DFT results

| formula | space group | case | theory | median phonon mean free path for heat conduction [nm] | median group speed of heat-conducting phonon modes [km s⁻¹] | median τ of heat-carrying phonons [ps] |
|---|---|---|---|---|---|---|
| BaGe4O9 | No. 150 | at a temperature of 600 K | r²SCAN | 10 | 2.3 | 4.0 |
| PbFCl-type BaBrH | - | at a temperature of 300 K | r2SCAN+rVV10 | 16 | 1.6 | 11 |
| CuIn3Sb2Te2 | No. 115 | at a temperature of 600 K | r2SCAN+rVV10 | 54 | 1.8 | 30 |
| CaF4La2S2 | No. 139 | at a temperature of 300 K | r²SCAN | 18 | 2.9 | 6.0 |
| Ba2BiCa2OP | No. 107 | at a temperature of 300 K | r2SCAN+rVV10 | 36 | 2.1 | 17 |
| Bi2FeHf2Ni | No. 122 | at a temperature of 300 K | r²SCAN | 47 | 2.1 | 20 |
| Mg3MoN3 | Cmcm | at 600 K | r²SCAN | 18 | 4.1 | 4.2 |
| NaPSr | No. 189 | at a temperature of 600 K | r2SCAN+rVV10 | 15 | 2.8 | 4.5 |
| Ba2MnNbO6 | No. 139 | at a temperature of 600 K | r2SCAN+U | 7.7 | 3.1 | 2.9 |
| L12-ordered AgCu3 | - | at a temperature of 600 K | r²SCAN | 3.0 | 2.4 | 1.1 |
| AlBa2O5Y | No. 14 | at a temperature of 300 K | r²SCAN | 25 | 2.6 | 9.1 |
| F6PdZn2 | No. 162 | at a temperature of 300 K | r²SCAN | 33 | 2.4 | 12 |
| Sr8Fe2Ru2O13 | C2/m | at 600 K | r2SCAN+U | 14 | 3.0 | 4.5 |
| AgO8ScW2 | No. 15 | at a temperature of 600 K | r²SCAN | 8.5 | 2.4 | 3.4 |
| BaSrSi | Pnma | at 300 K | r²SCAN | 18 | 1.6 | 9.7 |
| Ba2O16Zr7 | No. 148 | at a temperature of 600 K | r²SCAN | 16 | 3.5 | 4.0 |
| Mg2MoNbO6 | No. 146 | at a temperature of 300 K | r2SCAN+U | 52 | 3.9 | 10 |
| LuSe2Tl | No. 166 | at a temperature of 300 K | r2SCAN+rVV10 | 9.8 | 1.5 | 7.3 |
| Ag2GeTe3 | No. 36 | at a temperature of 300 K | r2SCAN+rVV10 | 10 | 1.3 | 6.6 |
| EuO2Rb | No. 166 | at a temperature of 300 K | r²SCAN | 18 | 2.3 | 8.2 |
| Cl2Mn3O8Sr4 | No. 139 | at a temperature of 600 K | r2SCAN+U+rVV10 | 7.8 | 3.1 | 2.6 |
| CaNiO8Pd3 | No. 166 | at a temperature of 600 K | r2SCAN+U | 31 | 3.7 | 7.4 |
| BaLa2Se4 | No. 122 | at a temperature of 300 K | r2SCAN+rVV10 | 13 | 2.0 | 6.0 |
| AgO6ScSi2 | No. 15 | at a temperature of 300 K | r²SCAN | 3.8 | 2.3 | 1.6 |